Computed values

Task: estimate the HSE06 result for Au substituting for In in thortveitite-type In2Ge2O7 [C2/m] (1 in 6).
Answer: lattice constant a 6.528 Å, lattice constant b 8.947 Å, lattice constant c 4.964 Å, mean distance from the doped site to its 6 nearest neighbours 2.185 Å and change in volume per atom -0.132 %

Task: estimate the r2SCAN result for a Sr substitutional on Cd in chalcopyrite cadmium germanium diarsenide (1 in 8).
Answer: lattice constant a 6.091 Å, lattice constant c 11.20 Å, mean distance from the doped site to its 4 nearest neighbours 2.895 Å and change in volume per atom 2.689 %

Task: estimate the HSE06 result for Zr substituting for Ag (site 1 of 2) in Ag3PS4 [Pmn21] (1 in 12).
Answer: lattice constant a 7.648 Å, lattice constant b 6.804 Å, lattice constant c 6.897 Å, mean distance from the doped site to its 4 nearest neighbours 2.484 Å and change in volume per atom 1.986 %

Q: What does r2SCAN give for Sn substituting for Mg in CaMgIn [P4/nmm] (1 in 16)?
A: The lattice constant a is 4.558 Å, the lattice constant c is 8.077 Å, the mean distance from the doped site to its 8 nearest neighbours is 3.138 Å and the change in volume per atom is 0.136 %.

Q: What does r2SCAN give for a Sb substitutional on S in Li2PbSnS2Se2 [C2] (1 in 8)?
A: The lattice constant a is 10.93 Å, the lattice constant b is 6.836 Å, the lattice constant c is 6.776 Å, the mean distance from the doped site to its 3 nearest neighbours is 3.023 Å and the change in volume per atom is 2.424 %.

Task: estimate the PBEsol result for a substitutional Ta impurity in hcp cobalt metal (1 in 36).
Answer: lattice constant a 2.470 Å, lattice constant c 3.988 Å, mean distance from the doped site to its 12 nearest neighbours 2.519 Å and change in volume per atom 1.486 %

Task: estimate the r2SCAN result for Pd6NiIn5 [Immm].
Answer: lattice constant a 4.293 Å, lattice constant b 7.152 Å, lattice constant c 13.06 Å, density 10.53 g/cm³, mean distance to the nearest neighbour 2.742 Å and shortest distance between two atoms 2.706 Å

Q: What does r2SCAN give for Ni substituting for Fe in FeAlGe [P42/mmc] (1 in 8)?
A: The lattice constant a is 4.041 Å, the lattice constant c is 5.319 Å, the mean distance from the doped site to its 10 nearest neighbours is 2.482 Å and the change in volume per atom is 0.444 %.

Task: estimate the r2SCAN result for Sr2CaPd4In3 [P-4m2].
Answer: lattice constant a 4.734 Å and lattice constant c 10.93 Å

In experiments on BaAu2SnS4 (C2221), the density is 6.418 g/cm³ (X-ray density).
Q: What does HSE06 give for BaAu2SnS4 [I222]?
A: The lattice constant a is 6.548 Å, the lattice constant b is 8.113 Å, the lattice constant c is 8.202 Å, the density is 5.932 g/cm³, the mean distance to the nearest neighbour is 2.454 Å and the mean distance from S to its 2 nearest neighbours is 2.372 Å.

Q: What does r2SCAN give for a Bi substitutional on Si in Ti2CSi MAX phase (1 in 8)?
A: The lattice constant a is 3.073 Å, the lattice constant c is 12.91 Å, the mean distance from the doped site to its 6 nearest neighbours is 2.807 Å and the change in volume per atom is 2.619 %.

Task: estimate the PBEsol result for a Zn substitutional on Al in Mn3Co4Al [I4/mmm] (1 in 4).
Answer: lattice constant a 3.962 Å, lattice constant c 11.29 Å, mean distance from the doped site to its 8 nearest neighbours 2.473 Å and change in volume per atom -0.239 %

Task: estimate the HSE06+D3 result for ordered WS1.5Se0.5 [Pc].
Answer: lattice constant a 6.652 Å, lattice constant b 6.347 Å, lattice constant c 5.499 Å, density 8.076 g/cm³, mean distance to the nearest neighbour 2.409 Å and β of the conventional cell 105.9 °

Q: What does PBEsol give for a Bi substitutional on Cu in stannite-type Cu2HgGeS4 (1 in 8)?
A: The lattice constant a is 5.580 Å, the lattice constant c is 10.62 Å, the mean distance from the doped site to its 4 nearest neighbours is 2.695 Å and the change in volume per atom is 6.143 %.

Task: estimate the HSE06 result for BiGaO3 [Pmc2_1].
Answer: lattice constant a 3.621 Å, lattice constant b 5.869 Å, lattice constant c 6.080 Å, density 8.395 g/cm³, mean distance to the nearest neighbour 1.945 Å and shortest distance between two atoms 1.844 Å

Q: What does r²SCAN+D3(BJ) give for Pt substituting for Si in orthorhombic SiSe2 [Ibam] (1 in 12)?
A: The lattice constant a is 5.898 Å, the lattice constant b is 9.613 Å, the lattice constant c is 5.971 Å, the mean distance from the doped site to its 4 nearest neighbours is 2.383 Å and the change in volume per atom is 0.633 %.